First-principles data

the silver vanadium fluoride AgVF$_{6}$ (#148) was studied in TM, where its formation energy equals -2.35 eV per atom.
Within PBEsol, FeTl5Cd (Ama2) is found to have a net magnetization of 0.38 μB/atom.
the copper vanadium oxide CuV$_{2}$O$_{6}$ (#2) was studied in HISS, where its net magnetization equals 0.11 μB/atom.
W$_{2}$Mo$_{5}$Co intermetallic (#47) was studied in PET-OMat-S (machine-learned potential) (remark: without LO-TO splitting), where its highest phonon wavenumber at q = 0 (without LO–TO splitting) equals 253 1/cm.
Ag$_{9}$Li intermetallic (#47) was studied in PBEsol, where its formation energy equals -0.04 eV per atom.
Within r2SCAN, Zr4CrS4 (I4/m) is found to have a DOS near E$_{F}$ (about ±0.2 eV) of 0.356 states/eV per atom.
Within HSE06, PbCdSTe (#160) (under an applied pressure of 1.5 GPa) is found to have a calculated energy gap of 0.61 eV.
LiCrO2 (C2/m) was studied in LDA+U, where its net magnetization equals 0.00 μB/atom.